Simulation summary

Ca3 Cl3 S2 Se1 Tl3 (No. 8), +1% [100] uniaxial strain
functional: r2SCAN+rVV10
remark: without LO-TO splitting
top zone-centre optical mode: 252 cm-1

Ni2 P2 Sc1 (No. 139)
functional: optPBE-vdW
remark: without LO-TO splitting
top zone-centre optical mode: 463 cm-1

ordered Hg0.75Zn0.25Se0.25Te0.75 (No. 25), under biaxial strain of +2.4% in the (001) plane, other dimensions fixed
functional: Stillinger-Weber (force field)
remark: without LO-TO splitting
top zone-centre optical mode: 248 cm-1

Ge7 Pb3 (No. 160), in the Sn3Ge7 lattice
functional: PET-OMAD-S (machine-learned potential)
remark: without LO-TO splitting
top zone-centre optical mode: 272 cm-1

Cr1 Rh1 (No. 51)
functional: PBEsol
remark: without LO-TO splitting
top zone-centre optical mode: 264 cm-1

CoPtF6 (R-3), -0.8% biaxial strain in the (10-10) plane
functional: r2SCAN
remark: without LO-TO splitting
top zone-centre optical mode: 562 cm-1

Al2 C1 N2 O2 (No. 194)
functional: PBEsol
remark: without LO-TO splitting
top zone-centre optical mode: 2292 cm-1

Ba2CoSi (R3m)
functional: HSE06
remark: without LO-TO splitting
top zone-centre optical mode: 273 cm-1

Cd2 Mg1 Se1 Te2 (No. 8), 4 GPa
functional: r2SCAN
remark: without LO-TO splitting
top zone-centre optical mode: 319 cm-1

ordered PbSi0.25Ge0.75 (No. 156), biaxially strained by -2.25% in the (10-10) plane
functional: r2SCAN
remark: without LO-TO splitting
top zone-centre optical mode: 346 cm-1

As1 Cu1 Si1 Te1 (No. 160)
functional: HSE06
remark: without LO-TO splitting
top zone-centre optical mode: 387 cm-1

ordered Mg0.25Cd0.75S0.75Se0.25 (No. 156), 4 GPa
functional: HSE03
remark: without LO-TO splitting
top zone-centre optical mode: 343 cm-1

eta-AuSn4 (No. 68), -1.6% [001] uniaxial strain
functional: r2SCAN
remark: without LO-TO splitting
top zone-centre optical mode: 138 cm-1

Co4 V3 Zn1 (No. 166)
functional: PBEsol
remark: without LO-TO splitting
top zone-centre optical mode: 281 cm-1

ordered Zr0.5Ti0.5SnC2 (No. 156)
functional: PET-OMat-S (machine-learned potential)
remark: without LO-TO splitting
top zone-centre optical mode: 680 cm-1

CaIrRhO6 (P312), on the lattice of BaIrRhO6
functional: MACE-MPA-0 (machine-learned potential)
remark: without LO-TO splitting
top zone-centre optical mode: 565 cm-1

Pd4Ni (I4/mmm), -2% uniaxial strain along [110]
functional: PBEsol
remark: without LO-TO splitting
top zone-centre optical mode: 249 cm-1

Be1 S5 Zn4 (No. 160)
functional: r2SCAN
remark: without LO-TO splitting
top zone-centre optical mode: 598 cm-1

Ge3 Os1 Y1 (No. 107)
functional: rev-vdW-DF2
remark: without LO-TO splitting
top zone-centre optical mode: 280 cm-1

Mo1 Rh2 Zn1 (No. 123)
functional: PBEsol
remark: without LO-TO splitting
top zone-centre optical mode: 249 cm-1

ordered Mg0.8Zn0.2S (No. 166)
functional: PBEsol
remark: without LO-TO splitting
top zone-centre optical mode: 392 cm-1

fluorite-type iron disilicide, biaxially strained by +3.6% in the (001) plane
functional: PBEsol
remark: without LO-TO splitting
top zone-centre optical mode: 358 cm-1

SnGeSi6 (Pmm2), at 4 GPa
functional: PET-OMAD-S (machine-learned potential)
remark: without LO-TO splitting
top zone-centre optical mode: 502 cm-1

Cd3HgTe4 (R3m), at 0.5 GPa
functional: HSE06
remark: without LO-TO splitting
top zone-centre optical mode: 157 cm-1

MgPbSn4Se6 (P2/m)
functional: r2SCAN
remark: without LO-TO splitting
top zone-centre optical mode: 196 cm-1

Cs1 H1 O1 (No. 36), biaxially strained by -1.5% in the (001) plane
functional: MACE-MPA-0 (machine-learned potential)
remark: without LO-TO splitting
top zone-centre optical mode: 3547 cm-1

CuHg2GaSe4 (I-4), +0.75% shear strain between [110] and [001]
functional: GAM
remark: without LO-TO splitting
top zone-centre optical mode: 206 cm-1

PbHfSe3 (P-1)
functional: r2SCAN
remark: without LO-TO splitting
top zone-centre optical mode: 218 cm-1

RhIn2 (Fm-3m), on the lattice of AuIn2
functional: HISS
remark: without LO-TO splitting
top zone-centre optical mode: 113 cm-1

La3 S6 Y1 (No. 156), biaxially strained by -1.5% in the (11-20) plane
functional: r2SCAN
remark: without LO-TO splitting
top zone-centre optical mode: 297 cm-1

K2Te (P4/nmm)
functional: r2SCAN
remark: without LO-TO splitting
top zone-centre optical mode: 150 cm-1

D022 vanadium trialuminide (No. 139), +1.6% uniaxial deformation along [100], cell otherwise fixed
functional: PBEsol
remark: without LO-TO splitting
top zone-centre optical mode: 379 cm-1